Simulation summary

amorphous InGaZnO4, O atom (bonded to 2 In and 2 Zn; 3.02 Å from the defect) at an O vacancy holding two H (charge +2; as one H on metal and a hydroxyl; the missing O was bonded to 1 In, 1 Ga and 1 Zn; nearest metals Zn at 1.9 Å, Ga at 2.0 Å, In at 2.5 Å, Ga at 2.7 Å and Ga at 3.1 Å) / r2SCAN meta-GGA (remark: not checked against measurements; a learned potential made the glass; without the cell's charged background, about 0.2 eV higher per unit of positive charge; with the core hole its sign may differ) / O 1s BE shift (initial state only) vs. mean O BE of the defect-free film -0.30 eV / initial-state ΔBE(O 1s) vs. the same atom without the defect 0.13 eV